DFT results

Calculations on the oxygen–oxygen complex (O_i–O_i) in A-lanthanum sesquioxide (charge -2, on the O site with 6 La at 2.73 Å) with DFT-r2SCAN yield a Bader charge of La (one atom 0.8 Å from the defect's centre) of 2.09 e, a Bader charge of O (one atom 1.6 Å from the defect's centre) of -1.35 e, a Bader charge of O (one atom 2.4 Å from the defect's centre, the lower in value of 2 sorts there) of -1.34 e, a Bader charge of O (one atom 2.4 Å from the defect's centre, the higher in value of 2 sorts there) of -0.76 e, a Bader charge of O (one atom 2.9 Å from the defect's centre) of -1.35 e and a Bader charge of O (one atom 3.0 Å from the defect's centre) of -1.35 e.